Computed values

| crystal | symmetry | system | theory | remark | result |
|---|---|---|---|---|---|
| Ru(0001) (clean surface) | - | reaction Ta(NMe2)5 → Ta(NMe2)4* + NMe2* (Ta(NMe2)5 = pentakis(dimethylamido)tantalum) at a full inhibitor layer of bis(dimethylamino)dimethylsilane (bound by SiMe2(NMe2)2 → SiC6H17N2* + ½ H2; 1.9 per nm²), 1.57 nm² of surface per supercell | r²SCAN+rVV10 | not checked against measurements; an unconfirmed saddle; the inhibitors move aside, over an unknown barrier | transition-state energy relative to the separated reactants 1.81 eV; activation energy from the adsorbed state 2.53 eV; transition-state energy difference between the inhibited and uninhibited surfaces (inhibited − uninhibited, each at its best site) 4.13 eV |
| amorphous In-Ga oxide (In:Ga = 1:1) | - | O atom (bonded to 2 In and 2 Ga at 1.89 to 2.51 Å), defect-free, quenched sample 2 | LAK on r²SCAN geometries | such values missed their lab check; a learned potential made the glass | electric quadrupole coupling constant C_Q of the O-17 nucleus -2.99 MHz |
| C<sub>2</sub>H<sub>4</sub>* → 2 CH<sub>2</sub>* on Si-terminated TaSi<sub>2</sub>(10-12) | - | - | RPBE//rev-vdW-DF2 | the surface itself rearranges | E<sub>TS</sub> − E<sub>IS</sub>, with the adsorbed reactant as initial state 1.16 eV; apparent activation energy relative to the gas-phase reactant 0.80 eV |
| CH3NH2 adsorbed on Sc/Si-terminated ScSi(010) (axes c < a < b) | - | - | RPBE//rev-vdW-DF2 | the same calculation in rev-vdW-DF2 missed its lab check on binding energies; the program warned about an electronic state | adsorption free energy in the harmonic approximation at 200 °C and 10 Pa 0.53 eV; adsorption free energy in the harmonic approximation at 300 °C and 10 Pa 0.77 eV; adsorption free energy in the harmonic approximation at 400 °C and 10 Pa 1.00 eV |
| amorphous multicomponent oxide with In, Ga and Zn cations in a mole ratio of 3:2:1 | - | O atom (bonded to 2 In, 1 Ga and 1 Zn; 3.56 Å from the defect) at interstitial H (charge -1; as a hydroxyl; nearest metals Ga at 2.3 Å, Zn at 2.5 Å, Ga at 2.6 Å, In at 2.8 Å and In at 2.8 Å) | HSE06 on r²SCAN geometries | such values missed their lab check; a learned potential made the glass; metals trap two of the electrons, and in HSE06 such forms are almost never as stable as charge +1; includes a lasting rearrangement of the glass | electric quadrupole coupling constant C_Q of the O-17 nucleus -1.71 MHz |
| the gas-phase dissociative electron attachment e⁻ + AsOCl → AsCl + O⁻ | - | - | ωB97M-V//ωB97X-D3(BJ) | not checked against measurements | thermochemical onset at 0 K 3.65 eV |
| gas-phase reaction WBr3 → WBr2 + Br | - | - | CCSD(T)//PBE0-D3(BJ) | a ground state's spin is unsure | BDE_298 361.2 kJ/mol |
| B2 PdCu | Pm-3m | (001) top surface, current along [100], single crystal with fully diffuse surfaces | r²SCAN + a Boltzmann size-effect model | not checked against measurements; its bulk resistivity comes from a calculation that missed its lab check | thin-film resistivity at 295 K and 5 nm thickness 20.1 μΩ·cm; thin-film resistivity at 295 K and 10 nm thickness 12.4 μΩ·cm; thin-film resistivity at 295 K and 20 nm thickness 8.08 μΩ·cm |
| amorphous In-Ga-Zn oxide (In:Ga:Zn = 2:1:1) | - | O atom (bonded to 2 In and 2 Ga; to 2 In and 1 Ga without the defect; 3.33 Å from the defect) at an O vacancy (charge 0; the missing O was bonded to 2 In and 2 Zn; nearest metals In at 1.3 Å, In at 1.8 Å, Zn at 2.3 Å, Zn at 2.7 Å and Ga at 3.5 Å) | DFT (r2SCAN) | such values missed their lab check; a learned potential made the glass; includes a lasting rearrangement of the glass | electric quadrupole coupling constant C_Q of the O-17 nucleus -2.23 MHz; quadrupole asymmetry parameter η 0.51 |
| Cd on Ga's site in free-standing monolayer GaSe | - | - | r²SCAN+rVV10 + SOC | such values missed their lab check | (+/0) charge transition level above the VBM -0.08 eV; (+/0) charge transition level below the CBM 2.65 eV; absolute (+1/0) transition level (vacuum level = 0) -6.14 eV; (0/-) charge transition level above the VBM 0.80 eV; (0/-) charge transition level below the CBM 1.77 eV; absolute (0/-1) transition level (vacuum level = 0) -5.26 eV |
| unsupported (100) nanosheet comprising 6 cationic layers of orthorhombic Pca21-Hf<sub>0.5</sub>Zr<sub>0.5</sub>O<sub>2</sub> | - | alternating hafnium and zirconium planes, polar along c, 2 by 1 cell, both faces bare | one-shot HSE06 on r²SCAN+rVV10 orbitals and geometries | this method missed its lab check; the k-mesh can miss a band edge | ionisation energy I from bulk E<sub>v</sub> at the surface with positive bound charge 8.53 eV; bulk-based ionization potential (IP) of the negative polar face 9.26 eV |
| an isolated pair of neutral Pd and Tl atoms | - | lowest electronic state found, spin-unrestricted | scalar-relativistic r²SCAN | - | net number of unpaired electrons at 0.4 Å 1; net number of unpaired electrons at 0.45 Å 1; net number of unpaired electrons at 0.6 Å 1; net number of unpaired electrons at 0.7 Å 1; net number of unpaired electrons at 0.8 Å 1; net number of unpaired electrons at 0.9 Å 1 |